PtSi in #194 was studied in PET-OMAD-S (machine-learned potential), where its energy relative to the Pnma structure equals 121.1 meV/atom. Within RPBE+D3, fluorite-type BaCl₂ (remark: doubtful: it includes the strain energy of another functional's geometry) is found to have an energy relative to the Pnma structure of -9.37 meV/atom. Within DFT-LDA, GeS in #63 (remark: doubtful: it includes the strain energy of another functional's geometry) is found to have an energy relative to the Pnma structure of 29.24 meV/atom. HgO in #154 was studied in PBE+D3(BJ), where its energy relative to the Pnma structure equals 1.23 meV/atom. Within MACE-MPA-0 (machine-learned potential), HfSi in #225 is found to have an energy relative to the Pnma structure of 264.3 meV/atom.